Calculated properties

BEEF-vdW run on B5N2P2As (I-4m2) finished: shear sound speed (polycrystalline) = 6.802 km s⁻¹, elastic Debye temperature θD = 1041 K
PET-MAD-S 1.6 (machine-learned potential) run on F8SrY2 (C2/m), under uniaxial strain of -1% in the [001] direction finished: V/N = 13.1 A^3/atom
HSE06 hybrid DFT run on Ag2AuF6Na3 (C2/m), biaxial ε∥ = +0.8%, (001) plane finished: calculated band gap Eg = 3.45 eV
HSE03 run on Ca2Sn2SiP (P4mm) finished: calculated band gap Eg = 0.00 eV
r2SCAN+D3(BJ) run on Ca4AsSbO (I4mm) finished: static εr = 17.9
LAK run on MoP2 (Cmc2_1) finished: density of states N(E) averaged over approximately EF ± 0.2 eV = 0.155 states/eV per atom
DFT (PBEsol) run on BeSe6Zn5 (P3m1) finished: static εr = 9.6
HSE06 hybrid DFT run on BaGaSi (P4/nmm) finished: calculated band gap Eg = 0.00 eV
PET-OMat-S (machine-learned potential) run on ordered Ge0.625Si0.375 (Cm), +2% (010) biaxial strain, out-of-plane dimension fixed finished: lowest Γ-point phonon frequency excluding acoustic modes (imaginary reported as negative) = 73.37 cm-1
r2SCAN meta-GGA run on MgSc3C (Pm-3m) (remark: without LO-TO splitting) finished: ω_max(Γ) = 368 cm-1
MACE-MPA-0 (machine-learned potential) run on BiEr2Te (R-3m), 1.5 GPa finished: V/N = 29.1 A^3/atom
DFT (PBEsol) run on In3Ni2 (P-3m1), biaxial ε∥ = +1%, (11-20) plane finished: density of states N(E) averaged over approximately EF ± 0.2 eV = 0.332 states/eV per atom, E(ε) − E(0) = 1.914 meV atom⁻¹, mean in-plane stress σ∥ (positive = tensile) = 1.824 GPa
SevenNet-0 (machine-learned potential) run on CdIn2SnSr (I4mm) (remark: without LO-TO splitting) finished: ω_max(Γ) = 146 cm-1
r2SCAN meta-GGA run on HfO3Zn (R3c) finished: V/N = 11.5 A^3/atom
DFT-LDA run on ordered SnSe1.5Te0.5 (P-6m2) (remark: doubtful: it includes the strain energy of another functional's geometry) finished: ΔEf = -0.12 eV per atom
revTPSS run on InSbSn (F-43m) finished: ΔEf = 0.16 eV per atom
HSE06 hybrid DFT run on La2YO3 (P-3m1), +2.4% biaxial strain in the (0001) plane (remark: without LO-TO splitting) finished: ω_max(Γ) = 370 cm-1
optB88-vdW run on HfTeH2 (R-3m) finished: single-crystal elastic constant C44 = 8.56 GPa, νH = 0.266
TPSS run on Al2Ta (P4/mmm) finished: density of states N(E) averaged over approximately EF ± 0.4 eV = 0.645 states/eV per atom
HSE06 hybrid DFT run on AlCaNi3Zn (P2/m), uniaxial [100] strain of -1.5%, laterally clamped finished: density of states N(E) averaged over approximately EF ± 0.2 eV = 0.380 states/eV per atom
DFT (PBEsol) run on GaAl2P2Sb (I-4m2) finished: electron effective mass = 0.36 m0
HSE06 hybrid DFT run on Bi2PdPt2 (R-3m) finished: lowest Γ-point phonon frequency excluding acoustic modes (imaginary reported as negative) = 75.52 cm-1
r2SCAN meta-GGA run on Ba3FeBi2O9 (P-3m1), at 1.5 GPa (remark: without LO-TO splitting) finished: ω_max(Γ) = 576 cm-1
BLYP run on hexagonal GeMn3, under uniaxial strain of -2.25% in the [0001] direction finished: net magnetization = 1.53 μB/atom; vs observed: unstrained GeMn3 (D0_22, I4/mmm): saturation moment per atom 0.23 μB (298 K, composition Mn3.4Ge)